Simulation summary

1. Hf2TaNbC4 (P2/m, #10), on the lattice of Ti2TaNbC4: GGA-PBEsol ρ(300 K) 11.0 uOhm cm
2. TiPdGe (P63/mmc, #194): r²SCAN+D3(BJ)+SOC (remark: doubtful) mean density of states in a window of roughly ±0.2 eV centred on E_F 0.732 states/eV per atom
3. TaRh (P21/m, #11): r2SCAN meta-GGA mean density of states in a window of roughly ±0.4 eV centred on E_F 0.666 states/eV per atom
4. Ti2Mo2C3 (I4/mmm, #139): PET-OMat-S (machine-learned potential) lowest zone-center optical phonon frequency (negative if imaginary) 175.2 cm⁻¹